Simulation summary

We ran SCAN on Ga3AlP2Sb2 (#156) and found that its electronic density of states near the Fermi level (within about 0.2 eV) is 0.032 states/eV per atom.
We ran PBEsol on Sc3Ru2Ir (#123) and found that its electronic density of states near the Fermi level (within about 0.2 eV) is 0.602 states/eV per atom, its modulus of rigidity (Hill average) is 69.55 GPa, its VRH Young's modulus is 183.0 GPa, its elastic stiffness coefficient c11 is 280.9 GPa, its elastic stiffness coefficient c12 is 107.2 GPa and its elastic stiffness coefficient c13 is 109.3 GPa.
We ran LDA on WTaSi2 (#187) (on the lattice of WMoSi2) and found that its electronic density of states near the Fermi level (within about 0.2 eV) is 0.524 states/eV per atom and its average Fermi velocity is 4.791 10⁵ m/s.
We ran r²SCAN+SOC on BaIn2 (#74) (+1.5% biaxial strain in the (001) plane) and found that its electronic density of states near the Fermi level (within about 0.2 eV) is 0.191 states/eV per atom, its strain energy is 2.877 meV/atom and its average in-plane stress (tensile positive) is 0.904 GPa.
We ran OFR2 on WAs2 (C2/m) and found that its electronic density of states near the Fermi level (within about 0.2 eV) is 0.385 states/eV per atom.
We ran r²SCAN+rVV10 on V2Pt (#69) (on the lattice of V2Ni) and found that its electronic density of states near the Fermi level (within about 0.2 eV) is 0.846 states/eV per atom and its average Fermi velocity is 3.853 10⁵ m/s.
We ran LDA on Nb3Sc2Zn (#123) (on the lattice of Zr3Sc2Zn) and found that its electronic density of states near the Fermi level (within about 0.2 eV) is 1.152 states/eV per atom.
When Ti4CuZn (#123) is calculated with r2SCAN, the electronic density of states near the Fermi level (within about 0.2 eV) is 0.744 states/eV per atom.
When HfTiMoPd (#216) is calculated with MS1, the electronic density of states near the Fermi level (within about 0.2 eV) is 0.398 states/eV per atom and the average Fermi velocity is 3.900 10⁵ m/s.
We ran HSE06 on AuInTe2 (#160) and found that its electronic density of states near the Fermi level (within about 0.2 eV) is 0.126 states/eV per atom.
When ScAu2AgGa2 (#164) is calculated with TM, the electronic density of states near the Fermi level (within about 0.2 eV) is 0.484 states/eV per atom.
When Cd3SnTe4 (#166) is calculated with r2SCAN, the electronic density of states near the Fermi level (within about 0.2 eV) is 0.151 states/eV per atom.
When CaNi3ZnAl (#10) is calculated with optB88-vdW, the electronic density of states near the Fermi level (within about 0.2 eV) is 0.547 states/eV per atom.
We ran r2SCAN on BaFeO3 (#221) (-1.5% biaxial strain in the (001) plane) and found that its electronic density of states near the Fermi level (within about 0.2 eV) is 0.137 states/eV per atom, its spin polarization near the Fermi level is 58.21 %, its largest on-site spin moment is 3.429 μ_B, its strain energy is 4.530 meV/atom and its average in-plane stress (tensile positive) is -4.060 GPa.
We ran r2SCAN on beta1-Cu3Al (+2% uniaxial strain along [001]) and found that its electronic density of states near the Fermi level (within about 0.2 eV) is 0.255 states/eV per atom and its average Fermi velocity is 12.25 10⁵ m/s.
When NiCuBi2 (#164) is calculated with HISS, the electronic density of states near the Fermi level (within about 0.2 eV) is 0.290 states/eV per atom, the average Fermi velocity is 9.956 10⁵ m/s, the modulus of rigidity (Hill average) is 35.04 GPa, the VRH Young's modulus is 92.59 GPa, the elastic stiffness coefficient c11 is 136.1 GPa and the elastic stiffness coefficient c12 is 72.36 GPa.